compound & symmetry & case & theory & calculated band gap [eV] & experiment \\
\hline
triclinic Sn$_5$S$_6$ & P-1 & start: HSE06 & GW (G0W0@HSE06) & 1.5 & - \\
BaCoSiO4 & P63 & - & r2SCAN+U+rVV10 & 3.5 & - \\
trigonal Na$_2$BaMg(PO$_4$)$_2$ & P-3 & - & r²SCAN & 6.1 & - \\
orthorhombic PbCrO(BO$_3$) & Pnma & - & HSE06 & 3.6 & - \\
trigonal AgVTeO$_6$ & P-31c & - & r2SCAN+U & 0.2 & - \\
ZnBeGe2N4 & I-42m & - & r²SCAN & 2.7 & - \\
orthorhombic CsBaBi & Pnma & - & HSE06 with spin-orbit coupling & 1.0 & - \\
Zn2AlO2N & Cmc21 & - & HSE06 & 3.3 & - \\
rhombohedral Sb$_2$TeSe$_2$ & R3m & - & HSE06 & 0.6 & - \\
rhombohedral PbCdF$_6$ & R-3 & - & HSE06 & 4.3 & - \\
orthorhombic Ge$_3$C$_6$O$_6$N$_2$H$_{14}$ & P2$_1$2$_1$2 & - & HSE06+D3 & 5.5 & - \\
Nb3Ir & Pm-3n & - & r²SCAN & 0.0 & band gap 0 eV (A15, a metal, no gap) \\